First-principles data

Calculations on the (110) surface of TiVMoCo in P4mm (6.4 Å film) with r2SCAN meta-GGA yield a work function Φ of 4.45 eV.
With DFT (PBEsol), we obtain for a (010) slab of Mo1 N2 Zr1 in Pnma, #62 (7.6 Å film) a calculated band gap E_g of 0.00 eV.
With DFT (PBEsol), we obtain for Ni6 Rh1 W1 in I4/mmm, #139 a C13 of 210.1 GPa, a C33 of 301.8 GPa, a C44 of 162.9 GPa, a maximum local spin moment of 0.298 μ_B, a Voigt-Reuss-Hill Poisson ratio ν_VRH of 0.310 and a longitudinal wave speed c_L in a polycrystal of 5.844 km/s.
Calculations on a neutral Ga vacancy (site 3 of 6) in Al1 Ga6 N7 in Cm, #8 (28-atom cell, from the pure elements) with r2SCAN meta-GGA yield a formation energy of 7.37 eV.
Experimentally, CaSiO3 (wollastonite, P-1) has a longitudinal speed of sound of 7.48 km/s, a transverse speed of sound of 4.26 km/s and a Debye temperature of 594 K (from elastic constants). Calculations on davemaoite (CaSiO3) in Pm-3m, #221 with HSE06 hybrid DFT yield a longitudinal wave speed c_L in a polycrystal of 10.52 km/s, a S-wave velocity of the polycrystalline material of 6.322 km/s and a Debye temperature from elastic constants of 998.0 K.
With PET-OMat-S (machine-learned potential), we obtain for Au1 Br4 Cu1 I2 Rb2 in Fmmm, #69 an ω_max(Γ) of the simulation cell of 296.6 cm⁻¹.
With r2SCAN+D3(BJ)-ATM, we obtain for a (11-20) slab of ordered Cd0.25Hg0.75Te in R3m, #160 (9.2 Å film) (remark: doubtful: the cells may differ in a second way, such as a distortion that only some of them made, so their differences needn't come from the stated change) a calculated band gap E_g of 1.13 eV.
Calculations on Cr1 In2 S6 Sc1 in R3, #146 with HSE06 hybrid DFT yield a calculated maximum bandgap in the neighbourhood of the Fermi energy of 2.421 eV, a calculated energy of the lowest unoccupied state relative to the highest occupied state of 2.421 eV and a maximum local spin moment of 2.958 μ_B.